First-principles data

Task: estimate the ωB97M-V//PBE0-D3(BJ) result for the gas-phase reaction NiCl2(NH2Me) → NiCl2 + MeNH2 (remark: this method missed its lab check).
Answer: bond dissociation enthalpy, ΔH_298 130.8 kJ/mol, reaction Gibbs energy, ΔrG, at T = 298 K and p = 1 bar 91 kJ/mol, reaction Gibbs energy, ΔrG, at T = 500 K and p = 1 bar 63 kJ/mol and reaction Gibbs energy, ΔrG, at T = 700 K and p = 1 bar 36 kJ/mol

Q: What does LAK on r2SCAN geometries give for an O atom (bonded to 2 In and 2 Zn; 2.83 Å from the defect) at an O vacancy holding two H (charge +2; as one H on metal and a hydroxyl; the missing O was bonded to 3 In; nearest metals In at 2.1 Å, In at 2.2 Å, In at 2.9 Å, Zn at 3.5 Å and In at 3.6 Å) in amorphous InZnO_x (In/Zn = 1/5) (remark: such values missed their lab check; a learned potential made the glass; the sign means little, as η is near 1)?
A: The ¹⁷O QCC (C_Q) is -1.73 MHz.

Task: estimate the RPBE//rev-vdW-DF2 result for the reaction CH2CH2OH* → CH2CHOH* + H* on Ru(0001).
Answer: activation barrier relative to the adsorbed reactant 0.58 eV

Task: estimate the r2SCAN + transition-state theory result for H interstitial in 2:1:1 (In:Ga:Zn) amorphous In-Ga-Zn oxide (independent structural model 5 with 171 atoms) (remark: a learned potential made the glass; the activation energy is too high, to judge by measurements).
Answer: effective activation energy of defect diffusion, charge state +1, 100 to 400 °C 1.52 eV and log10 of the diffusion pre-exponential factor D0 in cm²/s, charge state +1, 100 to 400 °C -1.4

Q: What does DFT-LDA give for wz-Zn0.67Mg0.33O alloyed with Se at an anion fraction of 2.08% (fully relaxed Zn32Mg16O47Se supercell, one special quasi-random structure) (remark: the same calculation in r2SCAN+rVV10 missed its lab check)?
A: The in-plane optical dielectric constant (perpendicular to c) is 4.12 and the ε∞,∥ is 4.21.

Task: estimate the r2SCAN+rVV10 result for HNMe2 adsorbed on dried amorphous SiO2, with strained, exposed Si and 1.4 free OH per nm² (not dissociated, surface concentration 0.69E14 cm-2) (remark: one small patch, and a learned potential made the glass; the surface is metastable, as it has a lower form).
Answer: length of the shortest adsorbate-to-surface N-Si bond 1.90 Å, largest Δr(C–N) upon adsorption 0.036 Å and largest Δr(C–H) upon adsorption -0.017 Å

Task: estimate the HSE06 on r2SCAN geometries result for an H atom (neighbours Zn at 1.65 Å (which has 3 O), In at 1.88 Å (5 O); nearest O at 2.44 and 2.66 Å) at an O vacancy holding one H (charge 0; as H on metal; the missing O was bonded to 1 In and 3 Zn; nearest metals Zn at 1.9 Å, Zn at 2.0 Å, In at 2.2 Å, Zn at 2.2 Å and Zn at 3.1 Å) in amorphous In-Ga-Zn oxide (In:Ga:Zn = 5:1:6) (remark: not checked against measurements; a learned potential made the glass; it may ionize in a larger cell; this form is never the stable one in HSE06).
Answer: isotropic hyperfine constant A_iso of ¹H 23.8 MHz, A_min(¹H) (hyperfine principal value of smallest magnitude) 21.7 MHz, principal value of A(¹H) with the second-largest magnitude 22.1 MHz and ¹H hyperfine interaction along the principal axis of strongest coupling 27.6 MHz

Task: estimate the ωB97X-D3(BJ) result for gaseous GeMe3(NH2)⁺ (doublet, cation of: aminotrimethylgermane).
Answer: minimum Ge–C distance between central atom and ligand 1.925 Å, maximum Ge–C distance (central atom to ligand) 1.937 Å, r(Ge-N) 2.003 Å, minimum C-Ge-C angle 116 deg, widest C–Ge–C angle 118 deg and C-Ge-N bond angle (min.) 99 deg

Task: estimate the DFT-LDA result for TiO2 in the rutile structure with Ca on 1 of the Ti sites and 1 O site left vacant in 12 formula units (lowest-energy configuration found, zero stress, space group Pm, axes of the ideal rutile cell with a ≤ b) (remark: the same calculation in PBEsol on the r2SCAN+rVV10 structure missed its lab check; the rutile cell is partly reconstructed; the rutile cell can't hold a distortion that may lower it).
Answer: electronic contribution to the permittivity along a 6.52, ε^∞_bb 6.52 and ε∞ along c 7.55

Task: estimate the transition-state theory on HSE06-D3(BJ)//r2SCAN+rVV10 result for the reaction [C4H9O3P]H* + MoCl5 → [C4H9O3P]MoCl4* + HCl at a full inhibitor layer of butylphosphonic acid (bound by BuPO3H2 + OH* → PC4H10O3* + H2O; 4.7 per nm²) on amorphous Ta2O5 surface with an OH density of 4.7 nm⁻² (1.27 nm² supercell, gas pressure 10 Pa) (remark: not checked against measurements; an unconfirmed saddle; one patch of a glass that a learned potential made; the slab has a lower form; with estimated vibrations).
Answer: Arrhenius activation energy of the reaction from the adsorbed state at 400 °C 2.61 eV, log10 of the surface reaction rate constant relative to the adsorbed state, k in s⁻¹, T = 400 °C -6.7 and log10 of the reactive uptake coefficient at 400 °C -19.0

Task: estimate the transition-state theory on optB88-vdW//r2SCAN+rVV10 result for the reaction RuCpEt(CO)2 → Ru(C5H5)Et(CO)* + CO (RuCpEt(CO)2 = dicarbonyl(cyclopentadienyl)(ethyl)ruthenium) at a full inhibitor layer of acetic acid (bound by AcOH + NH2* → C2H3O2* + NH3; 4.3 per nm²), less one molecule per cell, on amorphous Si3N4 surface with 4.3 NH2 nm⁻² and 4.3 NH nm⁻² (1.16 nm² supercell, gas pressure 10 Pa) (remark: not checked against measurements; an unconfirmed saddle; its edge-sharing tetrahedra may be unusually reactive; one patch of a glass that a learned potential made; the separated products may be too high; the slab has a lower form; with estimated vibrations).
Answer: log10(r_net / s⁻¹) per site at 150 °C, competing reactions neglected -16.3, log10(r_net / s⁻¹) per site at 250 °C, competing reactions neglected -13.3 and log10(r_net / s⁻¹) per site at 350 °C, competing reactions neglected -11.2

Q: What does RPBE on rescaled r2SCAN geometries give for a free-standing 0.77 nm thick (100) film of NiSi [Pnma] (12 atomic layers, both faces Si-terminated and cut 0.87 Å above the next Ni layer, with 5.4 O atoms/nm² adsorbed in an ordered layer on the top face) (remark: not checked against measurements)?
A: The E_ads per O atom (vs. ½ O2, negative = exothermic, ZPE excluded) is -2.80 eV.

Task: estimate the PBE0-D3(BJ)//ωB97X-D3(BJ) result for the gas-phase dissociative electron attachment e⁻ + Ge(NHMe)4 → Ge(NHMe)3 + NHMe⁻ (remark: not checked against measurements).
Answer: thermodynamic threshold (T = 0 K) 2.96 eV

Task: estimate the DD-r2SCAN result for a Ru-on-Zr substitution in monoclinic ZrO2 [P21/c] (M_tot = 2 μ_B at q = +2, M_tot = 3 μ_B at q = +1) (remark: the spin is unsure; the host itself traps this carrier about as well).
Answer: (2+/+) thermodynamic transition level above the valence band edge 0.68 eV and (2+/+) thermodynamic transition level below the conduction band edge 5.33 eV

Task: estimate the rev-vdW-DF2 result for an ordered monolayer of the thiol C8H18S (R-SH → RS* + H*, R = octyl, H* on a surface anion) on bare rutile SnO2(110) (remark: not checked against measurements; sensitive to the slab's thickness; a small difference, which magnifies errors; at one density or more, the slab's gap closes, so charge may pass between its sides).
Answer: ΔE per added molecule (3.11 → 4.66 molecules/nm², ΔE < 0 favorable) -0.7 eV

Q: What does PBEsol on r2SCAN geometries give for vacancy-mediated migration of Fe in Cu [Fm-3m] (occupying the Cu lattice site, associated with a missing Cu atom) (remark: the same calculation in r2SCAN missed its lab check on differences between solutes)?
A: The activation energy of diffusion with equilibrium vacancies is 2.10 eV and the extrinsic diffusion activation energy (fixed vacancy concentration) is 0.85 eV.

Task: estimate the ωB97M-V//PBE0-D3(BJ) result for the gas-phase reaction Co(EtCp)2 + HF → Co(EtCp)F + EtCpH (remark: not checked against measurements; a ground state's spin is unsure; the products need a change of spin; the barrier from the reactants' complex may be much higher).
Answer: single-step enthalpy barrier at 298 K from separated reactants 77.8 kJ/mol, ΔG^‡ at 298 K, 1 bar for one step, referenced to isolated reactants 117 kJ/mol, ΔG^‡ at 500 K, 1 bar for one step, referenced to isolated reactants 146 kJ/mol and ΔG^‡ at 700 K, 1 bar for one step, referenced to isolated reactants 176 kJ/mol

Q: What does HSE06 hybrid DFT give for a V_O–La complex (2 La in place of 2 Hf adjacent to the vacancy) near the HfO2/In3GaZn2O8 interface (both amorphous) (0.1 Å into the a-HfO2 from interface 1) (remark: one site in one model)?
A: The total spin magnetisation in charge state 0 is 0.00 μ_B.

Q: What does RPBE//rev-vdW-DF2 give for the reaction Ir(EtCp)(cod)(g) + 9/2 H2(g) → Ir(s) + 15/2 C2H4(g) (cod: 1,5-cyclooctadiene) (remark: this method missed its lab check, putting depositions too far uphill)?
A: The reaction energy (electronic) is 0.51 eV, the Gibbs free energy change at 200 °C for gaseous reactants and products each at 1 bar is -1.84 eV, the Gibbs free energy change at 300 °C for gaseous reactants and products each at 1 bar is -2.40 eV and the Gibbs free energy change at 400 °C for gaseous reactants and products each at 1 bar is -2.94 eV.

Q: What does GGA-PBEsol give for zinc- and tin-codoped wurtzite GaN, with 16.7% and 16.7% of cation sites occupied, respectively (fully relaxed Ga32Zn8Sn8N48 supercell, one special quasi-random structure) (remark: not checked against measurements)?
A: The unit-cell edge length a is 3.247 Å and the unit-cell parameter c is 5.280 Å.

Q: What does ωB97M-V//ωB97X-D3(BJ) give for the reaction MoI3(g) → MoI2(g) + I(g) (remark: not checked against measurements)?
A: The bond dissociation energy (BDE) at 0 K is 2.40 eV.

Task: estimate the r2SCAN meta-GGA result for an O atom (bonded to 4 In; 3.63 Å from the defect) at an O vacancy (charge +2; the missing O was bonded to 4 In; nearest metals In at 2.1 Å, In at 2.2 Å, In at 2.3 Å, In at 2.7 Å and In at 3.5 Å) in glassy In2O3 (remark: such values missed their lab check; a learned potential made the glass; the structure isn't a minimum in HSE06; includes a lasting rearrangement of the glass).
Answer: ¹⁷O QCC (C_Q) 2.98 MHz and EFG asymmetry parameter η 0.27

Q: What does B3LYP-D4/C-PCM give for the fifth intermediate in the aqueous cleavage of the Si-N bond of Si(NH2)3-N(SiH3)2 (a cluster model of silicon nitride) by water (helped by HF) (3 further explicit waters, etchant at 1 mol/L, associative path; at this point: adduct)?
A: The silicon–nitrogen separation along the bond to the leaving group is 1.821 Å.

Q: What does PBEsol on HSE06 geometries give for a Li-on-Ga substitution in wurtzite GaN (charge +1, spin 3/2, about Cs symmetry, nucleus: Ga with 4 N at 1.93 to 1.96 Å, 1.96 Å from the atom with the most spin, mean of 2 alike) (remark: a lower, rearranged state exists; the ground state is unsure)?
A: The ⁶⁹Ga quadrupole coupling constant is 8.38 MHz and the ∫(ρ↑ − ρ↓) dV over the atom's Voronoi cell is 0.001 electrons.